Calculated properties

We ran r²SCAN+rVV10 on Ga8Al4As2BiSb9 in Cm (far pair) and found that its calculated gap between the highest occupied and lowest unoccupied levels is 0.000 eV.
When Bi2 Sr3 in R3̄c is calculated with HSE06, the calculated widest band gap in the vicinity of the Fermi level is 1.002 eV and the calculated gap between the highest occupied and lowest unoccupied levels is 1.002 eV.
We ran HISS on the Cu2 Ni1 Pd1(101̄0) surface in R3̄m (d_slab = 6.7 Å) and found that its DOS near EF (about ±0.2 eV) is 0.225 states/eV per atom, its spin polarisation near the Fermi level is -3.95 % and its highest spin moment of any atom is 0.993 μB.
When Al1 Au2 Pd5 in I4/mmm is calculated with LAK, the DOS near EF (about ±0.4 eV) is 0.633 states/eV per atom.
When a neutral O monovacancy (V_O) (site 1 of 3) in Cr3 K1 O8 in P1̄ (36-atom simulation cell) is calculated with PBEsol (remark: doubtful: it relaxed to a cell whose proportions differ from the given one's by over 8%), the net spin magnetisation per cell is 11 μB and the highest spin moment of any atom is 2.162 μB.
When Co5 Ta3 Ti3 W1 in Imm2 is calculated with MACE-MPA-0 (machine-learned potential), the transverse elastic wave velocity in the polycrystal is 1.867 km s⁻¹ and the Debye temperature derived from elastic moduli is 259.2 K.
We ran TPSS on a P-on-S substitution (P_S) in Ag2 Mg1 S4 Ti1 in I4̄ (1 out of 16) and found that its net spin magnetisation per cell is 1 μB and its highest spin moment of any atom is 0.214 μB.
We ran r2SCAN on a S-on-Te substitution (S_Te) in kotulskite (PdTe) in P6₃/mmc (1 out of 16) and found that its DOS near EF (about ±0.4 eV) is 0.519 states/eV per atom.
When the Co3 Fe5 Ni1 Pd1(1 1 0) surface in P4mm (d_slab = 5.7 Å) is calculated with r2SCAN, the DOS near EF (about ±0.2 eV) is 0.458 states/eV per atom, the spin polarisation near the Fermi level is -61.88 % and the highest spin moment of any atom is 3.292 μB.
When the Co1 Ru1 Ta1 Zn1(1 1 0) surface in F4̄3m (d_slab = 16.9 Å) is calculated with PBEsol, the DOS near EF (about ±0.2 eV) is 0.449 states/eV per atom.
When a two-dimensional structure of Al1 Au1 Br3 Cl1 in P1 (N = 2 layers) is calculated with LDA, the energy of cleavage is 0.2 J/m².
We ran HSE06 on a neutral S vacancy (site 2 of 4) in Cd5ZnS4Te2 in P3m1 (36-atom cell, from the pure elements) and found that its energy of formation is 3.0 eV.
When the (001) surface of NbRh8 in I4/mmm (5.7 Å film) is calculated with r2SCAN, the DOS near EF (about ±0.2 eV) is 1.564 states/eV per atom.
When P1 S1 Sb2 Sc4 in P2/m is calculated with LDA, the DOS near EF (about ±0.4 eV) is 0.373 states/eV per atom.
We ran r2SCAN on the Al2 Mo4 Ta1 W1(112̄0) surface in R3̄m (d_slab = 6.6 Å) and found that its average nearest-neighbor distance ⟨dNN⟩ is 2.672 Å, its slab thickness between the outermost nuclei is 4.570 Å and its shortest nearest-neighbor distance is 2.591 Å.
We ran PBEsol on a (001)-oriented film of Au3 In1 (approximately 10 Å thick, with Sn on the outermost In sites) and found that its average nearest-neighbor distance ⟨dNN⟩ is 2.825 Å, its height difference Δz between the highest and lowest atoms is 8.300 Å and its distance from a substituted site to the nearest host atom in the film is 2.846 Å.
When the Ag1 Al1 Y1(112̄0) surface in P6̄m2 (d_slab = 6.9 Å) is calculated with r2SCAN (remark: doubtful: the cells may differ in a second way, such as a distortion that only some of them made, so their differences needn't come from the stated change), the surface energy is 1.3 J/m².
We ran r²SCAN+rVV10 on a neutral Br monovacancy (V_Br) (site 2 of 2) in Br6 Ga2 Pb1 in R3 (36-atom host supercell, chemical potentials taken from the elemental phases) and found that its energy of formation is 3.0 eV.
We ran OFR2 on As1 F5 K1 O1 Rb1 in Imm2 and found that its electron effective mass m* is 0.82 m₀.
When a Mn-on-Cu substitution (Mn_Cu) in Cu1 O1 P1 U1 in P4/nmm (1 out of 8) is calculated with HSE06, the net spin magnetisation per cell is 20.59 μB and the highest spin moment of any atom is 3.411 μB.
When a neutral Se monovacancy (V_Se) (3-fold site) in P2 Se4 Zr5 in C2/m (33-atom host supercell, chemical potentials taken from the elemental phases) is calculated with vdW-DF3-opt1 (remark: doubtful: it includes the strain energy of another functional's geometry), the energy of formation is 2.9 eV.
When Mn substituting for Si in Y5Si3 in P63/mcm (1 in 12) is calculated with r2SCAN, the DOS near EF (about ±0.4 eV) is 0.610 states/eV per atom, the spin polarisation near the Fermi level is -6.27 %, the net spin magnetisation per cell is 0.350 μB and the highest spin moment of any atom is 3.697 μB.
When a two-dimensional structure of Br1 Ca1 O1 is calculated with SG4, the E_vac − E_VBM is 7.2 eV.
When a (001)-oriented film of N1 Th1 (with a thickness of about 13 Å) is calculated with HISS, the DOS near EF (about ±0.2 eV) is 0.346 states/eV per atom.